Simulation summary

## BaSc2Te4 (Cccm)
r²SCAN+SOC results
remark: doubtful: it includes the strain energy of another functional's geometry
formation energy: -1.5 eV/atom

## GeSn4C (Cm, #8)
HSE06 results
formation energy: 0.5 eV/atom

## VSeCl (C2/m, #12)
rVV10 results
formation energy: -1.0 eV/atom

## IrAlS (Pmn21)
MS2 results
formation energy: -0.5 eV/atom

## CaSi3Ge (Fmm2, #42)
mBEEF results
remark: doubtful: it includes the strain energy of another functional's geometry
formation energy: 0.1 eV/atom

## IrPtSi (F-43m, #216)
PET-OMAD-S (machine-learned potential) results
formation energy: -0.7 eV/atom

## LiNa4I5 (Immm, #71)
PBEsol results
formation energy: -1.4 eV/atom

## Ni2TiCoN (P4/mmm, #123)
MS0 results
remark: doubtful: it includes the strain energy of another functional's geometry
formation energy: -0.1 eV/atom